Q: What does PBEsol ΔSCF on r2SCAN+rVV10 geometries give for a surface Ti atom (bonded to H and 8 Si, and to Si of the adsorbate; 0.1 Å above the adsorbate-free surface's top heavy atom; one of 3 alike) beside intact adsorbed Si2H6 on clean C54-TiSi2(001) (adsorbed at an areal density of 0.64/nm²) (remark: its lab check passed, but had no case like this; the thin slab distorts; the surface is metastable, as it has a lower form; partly dissociated, with a bond stretched by over 18%; at best metastable, as a reacted form is lower)?
A: The Ti 2p3/2 chemical shift referenced to the substrate's own Ti 2p3/2 line is 0.48 eV.

Q: What does PBEsol ΔSCF on r2SCAN+rVV10 geometries give for a Ti atom (bonded to 4 Cl, and to O of the surface) of intact adsorbed TiCl4 on TiN(111), with a full layer of O in the places of the next N, and H on one O in three (coverage 1.08 per nm²) (remark: its lab check passed, but had no case like this; an idealized termination; less sure for a transition metal in a compound)?
A: The Ti 2p3/2 chemical shift referenced to the substrate's own Ti 2p3/2 line is 1.25 eV.